Task: estimate the r2SCAN+rVV10//rev-vdW-DF2 result for the reaction Ru(PhEt)(chd)* + O* → Ru(cyclo[CH2CHCHCHCHCH])(PhEt)* + OH* on Ru(10-15) (PhEt: ethylbenzene, chd: 1,3-cyclohexadiene) (remark: the same calculation in rev-vdW-DF2 missed its lab check; a bond is so stretched that an adsorbate may be little more than its pieces; the barrier may be far too high, as the path may not begin at the reactant's lowest pose).
Answer: activation barrier from the separately adsorbed reactants 1.54 eV

Task: estimate the r2SCAN on r2SCAN+rVV10 geometries result for a Cl atom (in Cl3MoO; bonded to Mo; one of 3 alike) of the adsorbed product of the step O-H* + MoOCl4 → O-MoOCl3* + HCl on (101)-oriented α-cristobalite SiO2 with a single-silanol surface concentration of 4.9 × 10¹⁴ cm⁻² (surface coverage 0.61 nm⁻²) (remark: the product may have lower forms; less sure, as electrons probably drifted into a level that the hole pulls down).
Answer: Bader charge of Cl (with the core hole, counting its charge) 0.10 e and adsorbate's gain of Bader electrons with the core hole (which overstates the charge transfer) 0.22

Task: estimate the r²SCAN result for the vacancy–vacancy complex (VC–VC) in 3C-carborundum (F-43m, cubic) (lowest-energy configuration for each charge state) (remark: not checked against measurements).
Answer: relaxation volume (charge +1, Fermi level at the valence band top) -2.6 Å³, relaxation volume (charge +1, Fermi level at the conduction band bottom) -3.1 Å³, slope of the formation energy with tensile biaxial strain in the (001) plane (charge +1, Fermi level at the valence band top, minimum over orientations) 21 meV/%, slope of the formation energy with tensile biaxial strain in the (001) plane (charge +1, Fermi level at the valence band top, maximum over orientations) 64 meV/%, slope of the formation energy with tensile strain under uniaxial stress along [110] (charge +1, Fermi level at the valence band top, minimum over orientations) -98 meV/% and slope of the formation energy with tensile strain under uniaxial stress along [110] (charge +1, Fermi level at the valence band top, maximum over orientations) 166 meV/%

Q: What does PBE0-D3(BJ)/SMD//B3LYP-D4 with no outer waters and a literature proton hydration energy give for the aqueous acid–base equilibrium [Sb(H2PO4)(OH)2(H2O)2] ⇌ [Sb(HPO4)(OH)2(H2O)]⁻ + H⁺ + H2O (ligand, in any protonation state: phosphate) (remark: the same calculation in ωB97M-V/SMD missed its lab check; the method's mean absolute error on like measurements is 4.1 log units)?
A: The pKa at 25 °C is 4.9.

Task: estimate the GGA-PBEsol result for ZrO2 (polar orthorhombic Pca2₁) doped with Tm on 18.8% of the cation sublattice and charge-balanced by vacancies on 4.69% of O sites (zero stress, single Zr26Tm6O61 SQS, single domain, axis 1 ∥ long axis, axis 3 ∥ P (fluorite reference)) (remark: not checked against measurements; the polar phase is strongly distorted; functionals disagree widely).
Answer: piezoelectric constant d33 1.2 pm/V and piezoelectric constant d33,f of a clamped film (along c) 0.82 pm/V

Task: estimate the a collision-limit estimate on ωB97M-V//PBE0-D3(BJ) with Lindemann falloff result for the gas-phase reaction cymene → cyclo[C(C(CH3)2)CHCHC(CH3)CHCH] + H (cymene: p-cymene) (remark: not checked against measurements).
Answer: log10 of an upper bound on the rate constant in s⁻¹ (300 °C, in 100 Pa of N2) -16.0

Task: estimate the DD-r2SCAN result for a vacancy on the N sublattice (VN) in beta-trisilicon tetranitride (lowest-energy configuration for each charge state) (remark: not checked against measurements).
Answer: lowest principal value of the elastic dipole (positive if it expands the crystal) (charge -1, Fermi level at the valence band top) -17.9 eV, middle principal value of the elastic dipole (positive if it expands the crystal) (charge -1, Fermi level at the valence band top) -7.0 eV and highest principal value of the elastic dipole (positive if it expands the crystal) (charge -1, Fermi level at the valence band top) 12.9 eV

Q: What does rev-vdW-DF2 give for Si2Cl6* → SiCl2SiCl3* + Cl* on O-precovered, Si-terminated tetragonal MoSi2(112) (9.7 O/nm²) (surface cell area 1.24 nm²) (remark: the layer has a lower arrangement that the search missed; the surface itself rearranges; counts from the reactant's rearranged layer; the search may have missed a lower arrangement of the layer; may include a further rebuilding of the surface; the barrier may be too low, as DFT didn't follow the whole path)?
A: The Si-Cl distance in the transition state (breaking bond) is 2.84 Å, the magnitude of the transition state's imaginary frequency (rigid slab) is 41 cm-1, the net Bader charge on the adsorbate in the transition state is -0.53 e and the zero-point correction to the forward barrier is -0.04 eV.

Task: estimate the CCSD(T)//PBE0-D3(BJ) result for the gas-phase reaction MoO2I2 + SiH4 → MoO2HI + SiH3I (remark: not checked against measurements).
Answer: reaction enthalpy at 298 K 66.9 kJ/mol

Q: What does ωB97M-V//ωB97X-D3(BJ) give for the gas-phase dissociation Mg(OEt)2⁻ → Mg(OEt) + OEt⁻ (remark: not checked against measurements)?
A: The dissociation energy at 0 K is 2.76 eV.

Task: estimate the ωB97X-D3(BJ) result for gaseous PbMe⁺ (singlet, cation of: methyllead).
Answer: Pb-C distance 2.197 Å

Task: estimate the HSE result for an O atom (bonded to 2 Al at 1.75 to 1.84 Å and 2 Zn at 2.01 to 2.12 Å; 0.1 Å into the amorphous Al2O3 from the interface) in a stack of non-crystalline Al2O3 layer over a non-crystalline InGaZn4O7 underlayer (remark: one small model of the interface).
Answer: intrinsic-atomic-orbital (IAO) charge of O (ground state) -1.08 e

Q: What does rev-vdW-DF2 give for substitutional defect Y_Mo in an unsupported 2H-MoSe2 sheet one monolayer thick (remark: such values missed their lab check)?
A: The transition level above valence band (-1/-2) is 1.42 eV, the transition level below conduction band (-1/-2) is 0.07 eV and the transition level relative to the vacuum level (-1/-2) is -4.11 eV.

Task: estimate the transition-state theory on HSE06-D3(BJ)//r2SCAN+rVV10 result for the reaction SiHCl3(g) + H* → SiHCl2* + HCl(g) (exchange with a surface group; the two bonds swap partners) at a surface Si atom on hydrogen-covered silicon (110) surface (1.25 nm² surface cell) (remark: not checked against measurements).
Answer: log10 of the rate constant of crossing the barrier in s⁻¹ (from the adsorbed state, 800 °C) 1.5 and log10 of the rate constant of crossing the barrier in s⁻¹ (from the adsorbed state, 1000 °C) 3.3

Q: What does r2SCAN+rVV10 give for monoclinic (P21/c) Hf0.5Zr0.5O2 with In on 12.5% of the cation sites and Ta on 12.5% of the cation sites (stress-free, one quasi-random Hf12Zr12In4Ta4O64 cell) (remark: not checked against measurements)?
A: The calculated band gap (counting any defect levels) is 3.88 eV.

Q: What does ωB97M-V//ωB97X-D3(BJ) give for the gas-phase dissociative ionization e⁻ + Ge(O)Me → GeO + CH3⁺ + 2 e⁻ (remark: not checked against measurements)?
A: The thermochemical threshold energy at 0 K is 10.25 eV.

Task: estimate the r2SCAN-D4//PBE0-D3(BJ) result for the gas-phase reaction Al(iPr-amd)(CH3)2 → Al(CH3CH(CH3)NC(CH3)NCHCH3)(CH3)2 + CH3 (iPr-amd: N,N'-diisopropylacetamidinate) (remark: not checked against measurements).
Answer: reaction enthalpy at 298 K 281.6 kJ/mol

Q: What does r2SCAN+rVV10//rev-vdW-DF2 give for the loss of one H atom from adsorbed HCOOH to the Rh(111) surface, leaving COOH* and H*, at a CO precoverage of 9.9 per nm² (surface cell area 1.01 nm²) (remark: the same calculation in rev-vdW-DF2 missed its lab check on clean surfaces' barriers; the slab's lower magnetic state isn't used; the clean surface's value is doubtful)?
A: The energy of the transition state less that on the clean surface, both relative to the gas is 0.55 eV.

Task: estimate the scalar-relativistic r2SCAN result for a free pair of neutral calcium and scandium atoms (lowest-energy electronic solution found, head-on encounter, energy as E_CM) (remark: not checked against measurements).
Answer: distance of closest approach (at 1000 eV) 0.4804 Å and distance of closest approach (at 3000 eV) 0.3165 Å

Task: estimate the r2SCAN-D4//ωB97X-D3(BJ) result for the gas-phase ion-pair formation e⁻ + ZnCl(hfac) → Zn(hfac)⁺ + Cl⁻ + e⁻ (hfac: hexafluoroacetylacetonato) (remark: not checked against measurements).
Answer: thermochemical threshold energy at 0 K 8.82 eV

Task: estimate the ωB97M-V/SMD//B3LYP-D4 result for the aqueous cleavage of the Si-N bond of SiH(OH)2-NHSiH3 (a cluster model of silicon nitride) by OH⁻ (3 further explicit waters, etchant at 1 mol/L, associative path) (remark: this method missed its lab check; in ωB97M-V/SMD it lies below a neighboring minimum, so is no barrier from that side).
Answer: Gibbs energy of the third transition state relative to the separated reactants (Si-N breaks, 25 °C) 32.3 kJ/mol

Task: estimate the r2SCAN ΔSCF on r2SCAN+rVV10 geometries result for an O atom (bonded to C, and to Ga of the surface) of intact adsorbed acetic acid on a-InGaZnO4 functionalized with OH at 6.9 groups/nm² (surface coverage 0.86 nm⁻²) (remark: not checked against measurements; one small patch, and a learned potential made the glass; the surface is metastable, as it has a lower form).
Answer: core-level O 1s binding-energy shift (relative to O bonded to C in gaseous AcOH) -0.98 eV, initial-state part of the O 1s shift (relative to O bonded to C in gaseous AcOH) 0.66 eV and final-state (screening) part of the O 1s shift (relative to O bonded to C in gaseous AcOH) -1.64 eV

Task: estimate the PBEsol (partly with r2SCAN force constants) + T-matrix and Boltzmann transport result for Pt at the Al position (PtAl) in AlN (aluminium nitride) (defect charge -3, with off-site relaxation of Pt, no phonon scattering by electrons or holes, mean over crystal directions) (remark: the same calculation in r2SCAN missed its lab check on dopants that give free carriers; the defect's scattering is probably a little low).
Answer: lattice thermal conductivity at 300 K (1e17 defects/cm³) 307 W/(m K), lattice thermal conductivity at 300 K (1e18 defects/cm³) 281 W/(m K), lattice thermal conductivity at 300 K (1e19 defects/cm³) 196 W/(m K) and lattice thermal conductivity at 300 K (1e20 defects/cm³) 69.5 W/(m K)

Q: What does r²SCAN give for an In atom (bonded to 4 O; to 5 O without the defect; 2.22 Å from the defect) at an O vacancy (charge 0; the missing O was bonded to 3 In and 1 Zn; nearest metals Zn at 1.7 Å, In at 1.8 Å, In at 2.2 Å, In at 2.6 Å and Zn at 3.5 Å) in amorphous In-Ga-Zn-O (In:Ga:Zn = 2:1:1) (remark: such values missed their lab check, which had only other elements; a learned potential made the glass)?
A: The quadrupole coupling C_Q of ¹¹⁵In is -249 MHz and the field-gradient asymmetry η is 0.81.